Calculated properties

At the r²SCAN+rVV10 level, AuI2 (space group C2/m) shows a compression modulus of 20 GPa.

At the r2SCAN level, BaAlGe (space group P-6m2, No. 187) shows a compression modulus of 48 GPa.